Computed values

Task: estimate the SG4 result for a sheet of Bi2Sb4SeTe8 (C2/m) (2 layers).
Answer: ionization energy 4.8 eV